free-standing (110) slab of tetragonal (P42/nmc) HfO2 with 3 cation layers, pristine surface, indexed using lattice parameters 3.6, 3.6 and 5.2 Å
functional: r2SCAN+rVV10
remark: not checked against measurements; the film left that phase as it relaxed, and what it became depends on the search
ECoN in cation layer 1 from the surface (mean of both sides): 4.7
ECoN in cation layer 2 from the surface (mean of both sides): 5.6

gas-phase ion-pair dissociation e⁻ + Zr(O)H → ZrO⁺ + H⁻ + e⁻
functional: CCSD(T)//ωB97X-D3(BJ)
remark: not checked against measurements; some of this molecule's thresholds have a large triples correction
Eth (thermochemical, 0 K): 8.85 eV

Cl-covered Si(110), reaction SiCl2(g) + Cl* → SiCl3* (insertion in a surface bond) at a surface Si atom, 1.25 nm² cell
functional: HSE06-D3(BJ)//r2SCAN+rVV10
remark: not checked against measurements; includes the strain of a crowded layer
E_ads before reaction (negative = bound): -0.43 eV
reaction energy with the separated reactants as the zero of energy, to the product: -0.93 eV

gaseous ZnHPh, name: hydrido(phenyl)zinc
functional: ωB97M-V//ωB97X-D3(BJ)
remark: not checked against measurements
first vertical ionization energy: 9.01 eV
ionization energy (adiabatic): 8.74 eV

the reaction Mo(CH2CHCH2)Cp(CO)2* + H* → MoCp(CO)2* + CH3CHCH2* on Mo(111)
functional: r2SCAN+rVV10//rev-vdW-DF2
remark: the same calculation in rev-vdW-DF2 missed its lab check; the path may rise further; only an estimate, as no saddle converged
activation energy relative to the separately adsorbed reactants: 1.08 eV

gas-phase reaction SbBr3 + H2O → SbBr2(OH) + HBr
functional: transition-state theory on ωB97M-V//PBE0-D3(BJ)
remark: not checked against measurements; the saddle lies below the separated products; the barrier from the reactants' complex may be much higher
log10(k′/s⁻¹), with k′ the pseudo-first-order rate constant at 100 Pa co-reactant and 200 °C: -2.7
log10(k′/s⁻¹), with k′ the pseudo-first-order rate constant at 100 Pa co-reactant and 300 °C: -1.7
log10(k′/s⁻¹), with k′ the pseudo-first-order rate constant at 100 Pa co-reactant and 400 °C: -1.0

β-Ga2O3 [C2/m, no. 12], pair made of Hf at the Ga position and C at the O position, charge -1, at a 6-fold site of Ga and a 4-fold site of O, C1 symmetry, atom: the defect's C, with 3 Ga and 1 Hf as neighbours
functional: DFT-r2SCAN
on-site force constant along the stiffest axis (all other atoms fixed): 35.3 eV/Å²
on-site IFC (intermediate axis, other atoms fixed): 22.2 eV/Å²
on-site IFC (softest axis, other atoms fixed): 17.5 eV/Å²

the gas-phase dissociation AlMePh⁻ → AlPh + CH3⁻
functional: ωB97M-V//ωB97X-D3(BJ)
remark: not checked against measurements
dissociation energy at 0 K: 2.91 eV

Al(CH3)2Cp adsorbed on Al/Co-terminated CoAl(110)
functional: optB88-vdW//rev-vdW-DF2
remark: the same calculation in rev-vdW-DF2 missed its lab check on binding energies; some starts fell apart, so it may be short-lived
free energy of adsorption with harmonic vibrational contributions at 200 °C and 10 Pa: -0.03 eV
free energy of adsorption with harmonic vibrational contributions at 300 °C and 10 Pa: 0.31 eV
free energy of adsorption with harmonic vibrational contributions at 400 °C and 10 Pa: 0.64 eV

the gas-phase oxidative addition Rh(acac)(CO) + N2H4 → Rh(acac)(NH2)2(CO), acac: acetylacetonate
functional: PW6B95-D3(BJ)//ωB97X-D3(BJ)
remark: the same calculation in ωB97M-V missed its lab check on transition metals' reaction enthalpies
ΔH_rxn at 298 K: -102.0 kJ mol⁻¹

AlHCl2/γ-TiAl(110) (Al-terminated)
functional: r2SCAN+rVV10//rev-vdW-DF2
remark: the same calculation in rev-vdW-DF2 missed its lab check; the slab's lower magnetic state isn't used
Ead (negative = bound): -2.17 eV
reaction energy of formation from solid aluminum, gaseous HCl and gaseous H2: -3.85 eV

Cu8Cs3Se6 [C2/m, no. 12], structure optimized with r2SCAN, axes chosen so that a > c > b
functional: PBEsol + Boltzmann transport with a constant mean free path
remark: the same calculation in r2SCAN missed its lab check; the mean Hall coefficient's sign depends on the scattering that is assumed; so anisotropic that a polycrystal's value can lie far from the mean
orientation-averaged normal Hall coefficient at 295 K (low field, negative for n-type conduction): 3.90 ×10⁻¹⁰ m³/C

Nb_W in free-standing monolayer WSi2N4
functional: rev-vdW-DF2
remark: a carrier spreads over the cell; not checked against measurements
formation energy of the neutral defect, referenced to bcc Nb and bcc W: -0.31 eV

gas-phase reaction Si(OCH3)3(CH2CH2CH3) + Si(OH)3(Si(OH)3) → Si(OCH3)2(Si(OH)3)(CH2CH2CH3) + Si(OH)3(OCH3), second reactant: a molecular model of an oxygen vacancy, which is an Si-Si bond; surface modeled: silica
functional: transition-state theory with Eckart tunneling on ωB97M-V//ωB97X-D3(BJ)
remark: not checked against measurements
log10 of the high-pressure-limit rate constant (cm³ molecule⁻¹ s⁻¹) at 100 °C: -35.6
log10 of the high-pressure-limit rate constant (cm³ molecule⁻¹ s⁻¹) at 200 °C: -32.1
log10 of the high-pressure-limit rate constant (cm³ molecule⁻¹ s⁻¹) at 300 °C: -29.7
log10 of the high-pressure-limit rate constant (cm³ molecule⁻¹ s⁻¹) at 400 °C: -28.0

O dangling bond with a single Hf back neighbor near the interface of an amorphous HfO2 film on monolayer MoS2, z = 2.0 Å into amorphous HfO2, with z = 0 at interface 1
functional: TASK
remark: one site in one model; shallow levels aren't counted
stable charge state with the Fermi level at the VBM of monolayer MoS2: 1 e
charge state with the lowest formation energy for EF at the CBM of ML MoS2: -1 e

non-crystalline In-Zn oxide of metal composition In:Zn = 1:5, O atom (bonded to 1 In and 3 Zn; 2.61 Å from the defect) at an O vacancy holding two H (charge +2; as one H on metal and a hydroxyl; the missing O was bonded to 1 In and 3 Zn; nearest metals Zn at 1.9 Å, Zn at 2.2 Å, In at 2.3 Å, Zn at 2.8 Å and Zn at 3.1 Å)
functional: LAK on r2SCAN geometries
remark: such values missed their lab check; a learned potential made the glass; the sign means little, as η is near 1
¹⁷O QCC (C_Q): -1.32 MHz